When Li3BN2 in P42/mnm is calculated with r²SCAN, the electronic permittivity by r2SCAN is 3.64.
When Al2CuSe3I in Cm is calculated with GGA-PBEsol, the net moment is 0.00 μB per atom.